Computed values

- Ag$_5$Mn$_2$Sb [I4mm]: r²SCAN density 8.870 g/cm^3, mean NN distance 2.861 Å, unit cell dimension a 4.142 Å, unit-cell parameter c 16.82 Å, ⟨d$_{NN}$⟩ (Ag site, 12-fold coordination) 2.960 Å
- Mn$_3$Al$_2$Si [Cmmm]: r²SCAN+rVV10 formation energy -0.34 eV/atom
- TaMo$_6$Cr [C2/m], ordered C2/m structure: GGA-PBEsol computed bandgap energy 0.00 eV
- B2 plutonium monosulfide: GGA-PBEsol total magnetic moment per atom 2.90 μ_B/atom
- Ba$_7$Y$_3$S$_2$ [Cmmm]: GGA-PBEsol DOS within ~0.4 eV of E$_F$ 1.710 states/eV per atom, G$_{VRH}$ 11.07 GPa, modulus of elasticity (Hill average) 28.08 GPa, ν$_{VRH}$ 0.268, v$_L$ (polycrystal) 2.925 km/s, aggregate shear-wave velocity V$_S$ 1.647 km/s
- Pb$_2$MgSTeSe [Cm]: GGA-PBEsol bulk modulus K 49 GPa
- Mn$_2$Rh$_3$Sb [P$\bar{3}$m1], +1.5% (0001) biaxial strain: GGA-PBEsol DOS within ~0.2 eV of E$_F$ 0.600 states/eV per atom, spin polarization ratio near the Fermi energy -5.91 %, highest spin magnetic moment among all atomic sites 3.784 Bohr magnetons, magnetocrystalline anisotropy energy (MAE, easy axis positive) -0.024 meV atom⁻¹, MAE per unit volume (positive for easy-axis anisotropy) -0.257 MJ/m³, orbital magnetic moment of the most magnetic element 0.020 Bohr magnetons
- PbH$_3$Br [Cmc2$_1$], external pressure of 2.5 GPa: HSE06+D3 CBM effective mass 0.30 m_e
- Nb$_5$VCoCu [Pmm2]: PET-OMat-S (machine-learned potential) G$_{VRH}$ 64.25 GPa, modulus of elasticity (Hill average) 170.9 GPa, ν$_{VRH}$ 0.330, v$_L$ (polycrystal) 5.540 km/s, aggregate shear-wave velocity V$_S$ 2.792 km/s, Debye temperature from elastic constants 369.4 K
- Ba$_2$MgB$_2$O$_6$ [R$\bar{3}$m]: WC (remark: doubtful: it includes the strain energy of another functional's geometry) formation energy -2.83 eV/atom
- NiPd$_3$InSn [P3m1]: MACE-MPA-0 (machine-learned potential) lowest ω$_{opt}$(Γ) (< 0 if imaginary) 50.85 cm⁻¹
- M'-type yttrium tantalate, [010]–[001] shear strain: +1.2%: MGGAC CBM effective mass 1.78 m_e
- C$_{11}$H$_{12}$FIN$_4$O$_3$ [P1], external pressure of 1 GPa: rVV10 directional harmonic mean hole mass ⟨1/m$_h$*⟩⁻¹ 2.062 m_e
- Hf$_2$CoIn [P4/mmm], opposite spins on successive (001) layers: r²SCAN total magnetic moment per atom 0.00 μ_B/atom
- CH$_3$Cl [P2$_1$/c], external pressure of 4 GPa: HSE06+D3(BJ) CBM effective mass 1.45 m_e
- V$_3$WGe$_8$ [Immm]: r²SCAN density 8.686 g/cm^3, mean NN distance 2.641 Å, unit cell dimension a 4.635 Å, b-axis length 8.171 Å, unit-cell parameter c 9.264 Å, ⟨d$_{NN}$⟩ (W site, 10-fold coordination) 2.704 Å
- Hf2TlC [P63/mmc], +3% uniaxial strain along [0001]: r²SCAN unit cell dimension a 3.313 Å, unit-cell parameter c 15.17 Å, density 13.21 g/cm^3, mean NN distance 2.503 Å, shortest Hf–neighbor distance in the first coordination shell 2.268 Å, longest Hf–X distance (X = first-shell neighbor) 2.268 Å; vs measured: unstrained Hf2TlC (M2AX (211 MAX phase), P63/mmc): density 13.65 g/cm³ (theoretical density from lattice parameters); unstrained Hf2TlC (MAX phase, P63/mmc): a = 3.32, c = 14.62 Å
- rutile vanadium dioxide, ε_[110] = -1.5%, uniaxial: r²SCAN+SOC total magnetic moment per atom 0.33 μ_B/atom
- Co$_3$Ge$_2$S$_2$ [R$\bar{3}$m]: PET-OMat-S (machine-learned potential) lowest ω$_{opt}$(Γ) (< 0 if imaginary) -46.31 cm⁻¹
- ordered Mg$_{0.2}$Cd$_{0.8}$Se [I$\bar{4}$]: GW (G0W0@PBE) computed bandgap energy 1.89 eV
- C3H5NTe2 [P-1]: r²SCAN+D3(BJ) CBM effective mass 1.14 m_e
- Mg2Cd2ZnTe5 [Imm2]: vdW-DF-cx formation energy -0.54 eV/atom
- C15 NbCr2 [Fd-3m], -1% uniaxial strain along [110]: r²SCAN computed bandgap energy 0.00 eV
- HfW$_3$C$_2$N$_2$ [R$\bar{3}$m]: GGA-PBEsol bulk modulus K 339 GPa